DFT results

1. CsCaAt₃ (space group P6₃/mmc, No. 194), point defect Rb_Cs, 1-in-6 replacement: HISS calculated largest gap near E_F 3.810 eV, calculated energy separation between the highest filled and lowest empty states 3.810 eV